{"compound": "cubic dysprosium oxide", "system": "Pd interstitial", "method": "DD-RSH-CAM", "remark": "a lower state may be missing; this method missed its lab check on levels", "PL band width W(300 K) for electron capture by the +2 state [eV]": 0.75}
{"compound": "ordered Ga0.25Al0.75P", "space_group": "P-43m", "system": "substitutional Bi impurity at the Ga site, ordered alloy", "method": "DD-RSH-CAM", "emission linewidth at 300 K for hole capture by the 0 charge state [eV]": 0.23}
{"compound": "ordered AlSb0.75As0.25", "space_group": "P-43m", "system": "substitutional Cu impurity at the Al site, ordered alloy", "method": "HSE", "remark": "this method missed its lab check on levels", "PL band width W(300 K) for electron capture by the -1 state [eV]": 0.22}
{"compound": "ordered Mg0.125Zn0.875Se", "space_group": "F-43m", "system": "substitutional Ge impurity at the Zn site, atomically ordered alloy, substitution at the 4b Wyckoff site, 4 neighbouring Se atoms, average site–Se distance 2.47 Å", "method": "HSE", "emission linewidth at 300 K for hole capture by the 0 charge state [eV]": 0.36}
{"compound": "silicon carbodiimide nitride", "space_group": "Aea2", "system": "substitutional Zr impurity at the C site", "method": "DD-RSH-CAM", "PL band width W(300 K) for electron capture by the +1 state [eV]": 0.72}
{"compound": "MgAl2O4 spinel", "space_group": "Fd-3m", "system": "Zr on Al's site", "method": "DD-RSH-CAM", "remark": "this method missed its lab check on levels", "emission linewidth at 300 K for hole capture by the 0 charge state [eV]": 0.80}
{"compound": "rhombohedral barium titanate", "system": "Co interstitial", "method": "HSE", "remark": "a lower state may be missing; this method missed its lab check on levels", "PL band width W(300 K) for electron capture by the +3 state [eV]": 0.61}
{"compound": "ordered Mg0.25Zn0.75Se", "space_group": "P-43m", "system": "substitutional Nb impurity at the Zn site, ordered alloy", "method": "DD-RSH-CAM", "PL band width W(300 K) for electron capture by the +2 state [eV]": 0.33}
{"compound": "zinc orthostannate", "space_group": "P4_122", "system": "substitutional Ir impurity at the Zn site, 4a site, CN = 6 (O), d_avg = 2.13 Å", "method": "HSE", "PL band width W(300 K) for electron capture by the +2 state [eV]": 0.59}
{"compound": "ordered In0.75Al0.25As", "space_group": "P-43m", "system": "substitutional Pd impurity at the In site, ordered alloy", "method": "DD-RSH-CAM", "PL band width W(300 K) for electron capture by the 0 state [eV]": 0.22}
{"compound": "CdI2-type hafnium disulfide", "system": "substitutional Ti impurity at the Hf site", "method": "DD-RSH-CAM", "remark": "this method missed its lab check on levels", "emission linewidth at 300 K for hole capture by the -1 charge state [eV]": 0.40}
{"compound": "ordered AlSb0.5As0.5", "space_group": "P-4m2", "system": "Mn interstitial, ordered alloy", "method": "HSE", "remark": "a lower state may be missing; this method missed its lab check on levels", "emission linewidth at 300 K for hole capture by the +1 charge state [eV]": 0.25}
{"compound": "ordered GeSe0.25S0.75", "space_group": "P-1", "system": "substitutional Bi impurity at the S site, ordered alloy, Wyckoff position 2i, coordinated by 3 Ge at an average distance of 2.43 Å", "method": "HSE", "remark": "not checked against measurements", "PL band width W(300 K) for electron capture by the 0 state [eV]": 0.26}